Simulation summary

According to r²SCAN+D4, InS (R-3m) has an E − E(Pnnm) of 8.24 meV per atom.
At the HSE06 level, CdHgZn2S4 (R3m) (-4.5% [11-20] uniaxial strain, lateral dimensions fixed) (remark: without LO-TO splitting) shows a maximum zone-center phonon frequency (no LO-TO splitting) of 351 cm⁻¹.
According to HSE06+D3(BJ), Ag2S (C2/m) has a theoretical band-gap energy of 0.00 eV. Experiment gives Ag2S (P21/c) a band gap of 1.14 eV.
At the r²SCAN+rVV10 level, Mo2S3Te (P3m1) shows a lowest ω_opt(Γ) (< 0 if imaginary) of 27.52 cm⁻¹.
According to LDA, ZrTiNi2Ge4 (P4mm) (at 15 GPa) has a density of states N(E) averaged over approximately E_F ± 0.2 eV of 0.624 states/eV per atom.
At the EAM (force field) level, Ta3WCo2 (Fmm2) shows a volume of 15.3 Å^3/atom.
At the vdW-DF2 level, BaSbO3 (P-1) shows a volume of 16.5 Å^3/atom.
According to optB86b-vdW, Hg6S2Te3Se (P1) (remark: doubtful: it includes the strain energy of another functional's geometry) has an alloy formation enthalpy from the Cc parent compounds Hg3SSe2 and Hg3STe2 of 2.237 meV per atom.
According to vdW-DF-C09, LaGa2Sb (P4/mmm) has a density of states N(E) averaged over approximately E_F ± 0.2 eV of 0.420 states/eV per atom.
At the r²SCAN+D4+SOC level, GaAl3P2Sb2 (P-4m2) shows a direction-averaged hole mass m_h (harmonic mean) of 0.228 m₀.
At the r2SCAN level, V6B3C (Amm2) (at the lattice parameters of Mo6B3C) (remark: without LO-TO splitting) shows a maximum zone-center phonon frequency (no LO-TO splitting) of 609 cm⁻¹.
At the PBEsol level, K6OTe2 (Fm-3m) shows a lowest ω_opt(Γ) (< 0 if imaginary) of 36.02 cm⁻¹, an ε_∞ (isotropic average) of 4.301, an orientationally averaged refractive index in the long-wavelength limit of 2.074 and a birefringence (n_e − n_o) of 0.000.
According to r²SCAN+D4, Sr4CdO5 (I4/mmm) has a volume of 16.2 Å^3/atom.
At the PET-OMat-S (machine-learned potential) level, La2Cu4ZnHg3 (C222) shows a G_H of 16.38 GPa, an aggregate Young's modulus Y (VRH) of 45.66 GPa, a highest zone-center phonon frequency of the computed cell of 212.9 cm⁻¹, an alloy formation enthalpy from the I4/mmm parent compounds LaCu2Zn2 and LaCu2Hg2 of 1.278 meV per atom, a ν_H of 0.393 and an isotropic aggregate V_P of 3.121 km/s.
At the PET-OMat-S (machine-learned potential) level, Sr2IrRhN2 (Pmmm) shows a G_H of 49.54 GPa, an aggregate Young's modulus Y (VRH) of 128.0 GPa, a ν_H of 0.292, an isotropic aggregate V_P of 4.801 km/s, a v_t (polycrystal) of 2.601 km/s and an elastic-constant Debye temperature T_D of 324.8 K.
At the DD-PBE0 level, AgGaSe2 (P42/m) shows a theoretical band-gap energy of 3.56 eV. Experimentally, AgGaSe2 (chalcopyrite, I-42d) has a band gap of 1.8 eV (298 K, direct).
According to vdW-DF-cx, MoCr8 (I4/mmm) has a density of states N(E) averaged over approximately E_F ± 0.2 eV of 0.715 states/eV per atom.
At the r²SCAN+D3(BJ)-ATM level, BaCu2TiTe3Se (P1) (remark: doubtful) shows a m_e* of 1.11 m₀.
At the MACE-MPA-0 (machine-learned potential) level, Mn2CoSn (F-43m) (-1.2% uniaxial strain along [111]) shows a total energy per atom referenced to zero strain of 1.574 meV per atom and a uniaxial stress σ (positive in tension) of -3.112 GPa.
According to MACE-MPA-0 (machine-learned potential), TaTi5Rh2 (P-4m2) has a volume of 15.8 Å^3/atom.
According to HSE06, BaMgO2 (Cmcm) has a theoretical band-gap energy of 4.71 eV.
According to vdW-DF2, NiAl3 (C2/m) ([100] axis strained uniaxially by +2%) (remark: doubtful: it relaxed to a cell whose proportions differ from the given one's by over 8%; without LO-TO splitting) has a maximum zone-center phonon frequency (no LO-TO splitting) of 367 cm⁻¹.
According to r2SCAN, MgZn3Se4 (P-43m) (at the lattice parameters of MgZn3S4) has a theoretical lowest direct bandgap of 2.780 eV.
According to HSE06, GaNbO4 (I-4m2) has a theoretical band-gap energy of 3.24 eV.
According to revTPSS, α-VIr (Cmmm) (-1.5% uniaxial strain along [100], other dimensions held) has a mean magnitude of the group velocity on the Fermi surface of 2.904 10⁵ m/s.
According to r²SCAN-L, Sc2Cd (P63/mmc) has an E_f of -0.18 eV/atom.
At the HSE06 level, RhPtAl2 (Cmmm) shows a theoretical band-gap energy of 0.00 eV.
At the LDA level, Cd3ZnSe3Te (Cm) (at 3 GPa) shows a theoretical lowest direct bandgap of 0.291 eV.
At the rMS-RPBEl level, ZnIn2GeO6 (R3) shows an E_f of -1.37 eV/atom.
At the PBEsol level, ZrIrAgAl (F-43m) shows a ρ_calc of 10.50 g/cc, a mean nearest-neighbor separation of 2.780 Å, a lattice parameter a of 6.419 Å and an average distance from the Ag site to its 8 nearest neighbors of 2.780 Å.
According to r2SCAN, CsRb2AuC4N4 (Cc) has a m_e* of 2.31 m₀.
According to r²SCAN+D3(BJ), H2HgNCl (Pmma) (+1% [010] uniaxial strain, lateral dimensions fixed) (remark: without LO-TO splitting) has a maximum zone-center phonon frequency (no LO-TO splitting) of 3369 cm⁻¹.